{"formula": "a-SiO2 surface at a coverage of 4.1 OH/nm²", "case": "band of the symmetric C-H stretch of CH3 bonded to O (the higher in wavenumber of 2 such; one mode per cell) at the reacting site after the step O-H* + O-Hf(OMe)3* → (O)2Hf(OMe)2* + MeOH (earlier: Hf(OMe)4 monomer binds at O-H and loses OMe as MeOH), cell area 1.5 nm²", "xc": "PBEsol", "remark": "not checked against measurements; one small patch, and a learned potential made the glass; the product may have lower forms", "IR intensity per cell with the field normal to the surface [km/mol]": 49}
{"formula": "Na-B co-doped wurtzite ZnO with 16.7% Na and 16.7% B on the cation sites", "case": "zero pressure, one Zn32Na8B8O48 SQS", "xc": "r²SCAN+rVV10", "effective coordination of O atoms": 2.3, "average first-shell bond length of O [Å]": 1.671}
{"formula": "cubic diamond (carbon)", "case": "complex formed by a C self-interstitial and S at a substitutional site, minimum-energy configuration at every charge state", "xc": "HSE06", "defect relaxation volume in charge state +2 at EF = E_VBM [Å^3]": 16.4, "V_rel (q = +2, EF = CBM) [Å^3]": 18.1, "(dE_f/dε_∥)_min over orientations, (001) biaxial strain, tension positive, q = +2, EF = E_VBM [meV/%]": -1091, "(dE_f/dε_∥)_max over orientations, (001) biaxial strain, tension positive, q = +2, EF = E_VBM [meV/%]": -605, "strain sensitivity of the defect formation energy under [110] uniaxial tensile stress, signed minimum over orientations (q = +2, Fermi level at VBM) [meV/%]": -597, "max ∂E_form/∂ε for [110] uniaxial stress, tension positive, maximum taken over orientations, charge state q = +2, εF = VBM [meV/%]": -274}
{"formula": "(100)-oriented Si slab with a 2×1 reconstruction and every dimer atom singly terminated by F", "case": "one impact of a neutral 75 eV Ar atom, at normal incidence, aiming point 0.1 Å from the highest-lying atom (F), impact line 0.11 Å from F 1.5 Å higher than the top and 0.60 Å from Si at the top, slab temperature 0 K, at the maximum of the force on the projectile", "xc": "r²SCAN molecular dynamics", "remark": "one trajectory, not a mean", "force on the bombarding species [eV/Å]": 80.3, "distance r from the incident particle to the nearest F atom [Å]": 1.13, "projectile's kinetic energy [eV]": 27.63}
{"formula": "Ta(cyclo[CCHCHCHCH])(CO)4 adsorbed on N-terminated ε-TaN(10-11)", "xc": "rev-vdW-DF2", "remark": "this method missed its lab check; an adsorbate's ring lies on the surface, and has nearly left its metal; some starts fell apart, so it may be short-lived", "formation energy taking Ta(s), CH4(g), H2O(g) and H2(g) as the reference states [eV]": 8.72}
{"formula": "GaF3(01-12) at its fivefold site", "case": "reaction Ga* + N2H4(g) → Ga(N2H4)* at a top Ga atom (originally bonded to 5 F), 2.01 nm² cell", "xc": "HSE06-D3(BJ)//r²SCAN+rVV10", "remark": "not checked against measurements", "energy of reaction for ligand uptake [eV]": -2.44}
{"formula": "H at an interstitial site in amorphous In-Ga-Mg oxide (In:Ga:Mg = 1:1:1 at. ratio)", "case": "average over sites", "xc": "HISS", "remark": "a learned potential made the glass; leaves out levels buried in the valence band, so may be too shallow", "occupied Kohn-Sham level of H relative to the CBM, charge state -1 [eV]": -3.21}
{"formula": "reactant complex of the gas-phase protolysis SnCl2 + (CH3)3CNH2 → Sn((CH3)3CNH)Cl + HCl", "case": "spin singlet", "xc": "ωB97X-D3(BJ)", "entropy relative to the separated reactants at 298 K and 1 bar [J/(mol K)]": -164.5, "overall charge on the first reactant's atoms by Hirshfeld (stockholder) partitioning [e]": -0.30}
{"formula": "a-Si3N4 with 4.3 NH2 sites/nm² and 4.3 NH sites/nm²", "case": "band of the symmetric N-H stretch of weakly hydrogen-bonded NH2 bonded to Si (one mode per cell) at the reacting site before the step N-H* + SiMe3(NMe2) → N-SiMe3* + HNMe2, cell area 1.2 nm²", "xc": "rev-vdW-DF2", "remark": "one small patch, and a learned potential made the glass", "⟨d⟩ of the stretching bonds [Å]": 1.026}
{"formula": "shorted PbZr0.5Ti0.5O3-based FeCAP (P4mm phase, (001) orientation) with Pt(001) electrodes", "case": "16 cation planes thick, ending in (Zr,Ti)O2 below and PbO above, ordered alloy, fcc Pt strained to fit the film, abrupt single-domain model, at the top electrode", "xc": "PBEsol on r²SCAN+rVV10 geometries", "remark": "the same calculation in r2SCAN+rVV10 missed its lab check; includes any change in the interface's bonding", "ΔΦB for electrons (P away from electrode − P toward electrode) [eV]": 0.72}
{"formula": "α-alumina", "sg": "R-3c", "case": "complex formed by an interstitial Cu atom and a Mg substitutional on Al, charge +1, spin 1/2, about C1 symmetry, nucleus: O with 4 Al at 1.93 to 2.07 Å and 1 Cu at 1.95 Å, 1.95 Å from the atom with the most spin", "xc": "HSE06", "¹⁷O A-tensor eigenvalue of smallest magnitude [MHz]": -19.0, "principal component of A(¹⁷O) with the second-largest magnitude [MHz]": -19.0, "¹⁷O principal hyperfine coupling constant (largest in magnitude) [MHz]": -62.6, "core-polarisation term of the isotropic ¹⁷O HFCC [MHz]": 11.1}
{"formula": "the reaction HCHO* → CH2* + O* on Ru(0001) precovered with 1.3 cod per nm²", "case": "1.59 nm² cell, cod: 1,5-cyclooctadiene", "xc": "RPBE//rev-vdW-DF2", "Ea from the adsorbed reactant [eV]": 0.87, "Ea of the reverse step, with the products adsorbed apart as the reference [eV]": 1.76}
{"formula": "coherent periodic TiO2/SiO2 multilayer in the anatase structure with (100)-oriented layers", "case": "2/2 cation-plane stacking, zero stress, P2/m symmetry", "xc": "DD-PBE0 on r²SCAN+rVV10 geometries", "remark": "not checked against measurements", "calculated VBM–CBM gap [eV]": 5.03}
{"formula": "HCOOH* → CHOH* + O* on Rh(111) at a MeCp precoverage of 1.9 nm⁻²", "case": "surface cell area 1.57 nm²", "xc": "RPBE//rev-vdW-DF2", "remark": "the reactant is unbound in this method, so this means little", "Ea from the adsorbed reactant [eV]": 1.10}
{"formula": "pristine Ir(111)", "case": "Cl atom (in Cl3Ti; bonded to Ti, and to Ir of the surface; one of 2 alike) of the adsorbed product of the step TiCl4 → TiCl3* + Cl*, adsorbed at an areal density of 0.98/nm²", "xc": "r²SCAN ΔSCF on r²SCAN+rVV10 geometries", "remark": "its lab check passed, but had no case like this; the product may have lower forms", "Cl 2p3/2 BE (vs. EF, one-point calibration to experiment) [eV]": 198.59}
{"formula": "reaction RuCl2(CO)3* + H* → RuCl(CO)3* + HCl* on Ru/Si-terminated CsCl-type RuSi(110) precovered with 10.3 H per nm²", "case": "surface cell area 0.97 nm²", "xc": "r²SCAN+rVV10//rev-vdW-DF2", "remark": "the same calculation in rev-vdW-DF2 missed its lab check on clean surfaces' barriers; an adsorbed state may be short-lived", "activation energy relative to the separately adsorbed reactants [eV]": 1.61}
{"formula": "Si dangling bond with three Si back-bonds in the near-interface region of Si(001) covered by Al2O3", "case": "0.9 Å into the Si from interface 1, the upper (001) face of Si against Al2O3, total charge 0, reaction: Si-H + NH3 → Si-NH2 + H2", "xc": "HSE06 + transition-state theory with a kT/h prefactor", "remark": "one path at one site in one model; an end point may not be fully relaxed; more than one step, with one saddle converged; not checked against measurements", "log10(k_rev/s⁻¹) with zero-point energy correction at 125 °C": -6.0, "log10(k_rev/s⁻¹) with zero-point energy correction at 400 °C": 2.0}
{"formula": "interstitial O near the interface of SiO2 with the polar 4H-SiC faces, (0001) and (000-1)", "case": "C-face 4H-SiC(000-1)/SiO2 interface 2, 4.9 Å on the 4H-SiC side, 1 C + 2 Si coordination for charge +2, 3 Si coordination for charge -2", "xc": "r2SCAN", "remark": "one site in one model; a metastable level in HSE06; the same calculation in HSE06 missed its lab check", "(-1/-2) charge transition level above the VBM of 4H-SiC [eV]": 1.77}
{"formula": "2H-WSe2 (P63/mmc) with Re on 2% of the W sites (3.2×10²⁰ cm⁻³)", "case": "bulk layered crystal, periodic array of neutral dopants, at the undoped r2SCAN+rVV10 lattice, site symmetry mm2, no spin-orbit coupling", "xc": "LAK on r²SCAN+rVV10 geometries", "remark": "not checked against measurements; another form is close in energy, and other methods may prefer it", "shift ΔE of the lowest CBM-derived majority-spin level upon doping [eV]": -0.527, "spectral weight of the lowest majority-spin level of the split conduction band minimum [%]": 8, "doping-induced shift of the second-lowest sublevel of the split conduction band edge (majority spin) [eV]": 0.008, "spectral weight of the second-lowest level into which the conduction band edge splits, majority spin [%]": 69, "doping shift of the third-lowest level of the split conduction-band edge in the majority-spin channel [eV]": 0.067, "spectral weight of the third-lowest level into which the conduction band edge splits, majority spin [%]": 18}
{"formula": "HfO2 (orthorhombic, Pca21, polar) with 1.56% of the anions replaced by N and 1.56% by F", "case": "Hf32O62NF simulation cell under stress-free conditions, homogeneous 180° switching through the Pbcm structure with oxygen crossing the metal-atom planes", "xc": "LDA", "remark": "the same calculation in r2SCAN+rVV10 missed its lab check; real films switch at far lower fields", "intrinsic coercive field from max. dE/dP along the path, forward switching [MV/cm]": 20.9, "Ec (intrinsic, max. path slope, backward) [MV/cm]": 21.5}
{"formula": "CdF2(111) facet", "case": "ligand transfer F* + SiHCl(CH3)2 → Cl* + SiHF(CH3)2, which hands Cl to a top Cd atom (originally bonded to 7 F), 1.50 nm² surface cell", "xc": "r²SCAN+rVV10", "ZPE(TS) − ZPE(adsorbed state) [eV]": 0.00, "change in zero-point energy from the separated reactants to the transition state [eV]": 0.01, "ΔZPE_ads (before reaction) [eV]": 0.02, "zero-point correction to ΔEr, non-interacting reactants to non-interacting products [eV]": 0.01}
{"formula": "hexagonal lanthanum oxide", "sg": "P-3m1", "case": "complex formed by a La vacancy and a N substitutional on O, charge +1, at a 4-fold site of O, C1 symmetry, local vibrational mode: the highest of 3", "xc": "r2SCAN", "remark": "its lab check passed, but had no case like this", "harmonic vibrational frequency [cm^-1]": 1058, "harmonic LVM frequency (defect nitrogen as ¹⁵N instead of ¹⁴N) [cm^-1]": 1038}
{"formula": "a-InGaZnO4 surface at a coverage of 6.9 OH/nm²", "case": "band of the O-H stretch of OH bonded to two Zn (one mode per cell) at the reacting site after the step O-H* + O-SiH2(NHtBu)* → (O)2SiH2* + tBuNH2 (earlier: SiH2(NHtBu)2 binds at O-H and loses NHtBu as tBuNH2), cell area 1.2 nm²", "xc": "PBEsol", "remark": "such values missed their lab check in r2SCAN+rVV10; one small patch, and a learned potential made the glass; the product may have lower forms", "harmonic frequency [cm^-1]": 3646}
{"formula": "boron phosphide layer on WSSe (Se bottom, W middle, S top) in AbA Ac stacking", "case": "site letters run upward, cations lowercase and anions uppercase, layers constrained to equal in-plane lattice constants", "xc": "optB86b-vdW", "remark": "not checked against measurements", "potential step (top vacuum minus bottom vacuum) [mV]": -622.2}